| compound | symmetry | case | functional | result |
|---|---|---|---|---|
| MoAs2Te2 | P3m1 | (0001) surface | r²SCAN+rVV10 | surface energy 0.15 J/m2 |
| W4Pd2C3 | P63/mmc | - | r²SCAN | magnetic moment 0.00 μ_B/atom |
| rhodium orthophosphate | Pnma | (0 1 0) surface | r²SCAN | ionization potential (IP) 7.02 eV |
| Sc3Hf3Ru8Bi2 | Pm-3m | (2 1 1) surface | GGA-PBEsol | E_vac − E_F 3.98 eV |
| Sr2ZrGeO6 | Pnma | - | r²SCAN | magnetic moment 0.00 μ_B/atom |
| magnesium ferrite | P2/c | (0 1 0) surface | r²SCAN | ionization potential (IP) 5.95 eV |
| Ca15BeZrO3(SeO3)15 | P1 | - | r²SCANh | magnetic moment 0.00 μ_B/atom |
| NbNiSe2 | Pmna | - | r²SCAN+rVV10 | energy barrier for interlayer sliding 4.26 meV/Å^2; energy barrier for interlayer sliding at the more resistant gap if two exist 4.26 meV/Å^2 |